Calculated properties

crystal	system	method	remark	surface energy σ (mean of both faces, relative to the equally strained crystal) [J/m2]	energy with respect to strain-free monoclinic bulk (P21/c) [meV per cation]	E_rel of the parent bulk at equal strain (ref. unstrained bulk m-phase, P21/c) [meV per cation]
a free-standing (001) film of 6 cation layers cut from tetragonal (P42/nmc) HfO2	indexed on a 3.6 × 3.6 × 5.2 Å cell, at -1.5% biaxial strain, bare	one-shot HSE06 on r2SCAN+rVV10 orbitals and geometries	not checked against measurements	1.30	519.4	186.1